orthorhombic Sn₁₆In₁₆O₅₅Se in Cmm2 was studied in r2SCAN, where its density equals 7.12 g/cm³ and its cohesive energy equals 4.57 eV/atom.

orthorhombic BaCdH₄ (barium cadmium hydride) in Pnma was studied in r2SCAN, where its formation energy equals -0.34 eV per atom.

Within r2SCAN, orthorhombic NiRh₃O₈ (nickel rhodium oxide) in Pmmm (metal: Li) is found to have a reduction limit against Li of 3.92 V and a capacity for Li of the first step of reduction of 32 mAh/g.

Within PBEsol, triclinic Zn₁₃CrO₁₄ (zinc chromium oxide) in P1 is found to have a formation energy of -1.43 eV per atom.

The (100) surface of orthorhombic MgB₂C₂ in Pbcn was studied in r2SCAN, where its work function equals 2.66 eV.

orthorhombic Mg₃Zr₄Si₂ (magnesium zirconium silicide) in Amm2 was studied in r2SCAN, where its bulk modulus equals 78 GPa.

Within the study of a defect in HSE06 (on r2SCAN's structures), a fluorine substitutional on oxygen (F_O) in γ-Ta₂Ba₄O₉ in P6₃/m is found to have a defect's acceptor level by HSE06, above the valence-band top of 5.06 eV, a defect's deepest level by HSE06, from the nearer band edge of 0.64 eV and a dopant donor level below the conduction-band bottom, by HSE06 of 0.64 eV.

Within r2SCAN, trigonal Sc₂HgB₃ (scandium mercury boride) in P3̄m1 is found to have a shear modulus of 63 GPa and a Young's modulus of 164 GPa.

Within r2SCAN, a helium interstitial (Heᵢ) in monoclinic ordered Ge₀.₅Si₀.₅O₂ in C2 is found to have a binding energy of one added He atom of -0.44 eV, a volume that one added He atom takes up of 13.2 Å³ and a change of the cell's net moment with one He atom added of 0.00 μB.

cubic Ac₂Ti₂O₇ (actinium titanium oxide) in Fd3̄m was studied in r2SCAN+U, where its shear modulus equals 85 GPa and its Young's modulus equals 219 GPa.

Within r2SCAN, KNaBaCu4O8 in Pmmn is found to have a shear modulus of 23 GPa and a Young's modulus of 60 GPa.

Within vdW-DF-cx, monoclinic BiS₂ (bismuth sulfide) in C2/m is found to have a magnetic moment of 0.00 μB per atom.

monoclinic U₃Hf₅C₈ (uranium hafnium carbide) in C2/m was studied in PBEsol, where its formation energy equals -0.63 eV per atom.

The (110) surface of tetragonal V-Re compound VRe₂ in I4/mmm was studied in r2SCAN, where its work function equals 4.97 eV.

tetragonal BeSnP₂ (beryllium tin phosphide) in P4̄m2 was studied in r2SCAN+rVV10, where its formation energy equals -0.28 eV per atom.

orthorhombic Fe₄ZnC₂ (iron zinc carbide) in Pnma was studied in r2SCAN, where its shear modulus equals 75 GPa and its Young's modulus equals 196 GPa.

Within r2SCAN+rVV10, orthorhombic ScSm₂Ba₃Li₃O₉ in Pnma (remark: 4f moments left out) is found to have a magnetic moment of 0.00 μB per atom.

rhombohedral Ac₆RbP₅Te₂ in R3̄m was studied in the study of doping limits (r2SCAN, against HSE06's band edges), where its p-type doping limit above the valence-band top equals 0.65 eV and its n-type doping limit below the conduction-band bottom equals -1.49 eV.

Mg8Cd16Zn7PdO32 in C2/m was studied in r2SCANh, where its magnetic moment equals 0.00 μB per atom.

Within r2SCAN, Mo₅Si₃C Nowotny phase is found to have a density of 8.01 g/cm³, an energy above competing phases of 41 meV/atom, a cohesive energy of 5.85 eV/atom and a states at Fermi level of 0.46 per eV per atom.

The (001) surface of monoclinic TbY₂Au₂As₄ (terbium yttrium gold arsenide) in C2/m was studied in r2SCAN, where its surface energy equals 0.25 J/m².

Within RPBE, hexagonal Sc-Fe-Pd compound Sc₆FePd₂ in P6̄2m (compare: mixture) is found to have a band gap in RPBE of 0.00 eV.

Within RPBE, the (101̄2) surface of NiAs-type CrSb in P6₃/mmc is found to have an adsorption energy of N by RPBE of 0.36 eV.

Hf7Ti2Ge2N8 in P-6m2 was studied in r2SCAN, where its volume equals 12.4 Å³ per atom.